r2SCAN on HSE06 geometries gives antimony replacing silicon (Sb_Si) in β-silicon nitride (charge 0, spin 1/2, about Cs symmetry, nucleus: N with 3 Si at 1.75 Å, 2.92 Å from the atom with the most spin) (remark: this charge is never the stable one; in a test radical the isotropic part was over 25% off the all-electron value) a ¹⁴N isotropic hyperfine coupling constant of 8.65 MHz and an axial part b of the ¹⁴N hyperfine interaction (A∥ = a_iso + 2b) of 1.67 MHz. r2SCAN on HSE06 geometries predicts that the vacancy-boron pair (V_Al–B_Al) in wurtzite aluminum nitride (P6₃mc) (charge 0, spin 3/2, about C1 symmetry, nucleus: N with 3 Al at 1.86 to 1.88 Å, 3.51 Å from the atom with the most spin) (remark: in a test radical the isotropic part was over 25% off the all-electron value) has a ¹⁴N isotropic hyperfine coupling constant of 16.4 MHz and an axial part b of the ¹⁴N hyperfine interaction (A∥ = a_iso + 2b) of 10.7 MHz.